At the DFT (r2SCAN) level, Cu5Si (space group P-62m) (remark: −0.87 eV on another face) shows an E_ads(H) − E_ads(CH₃) (r²SCAN) of -1.14 eV.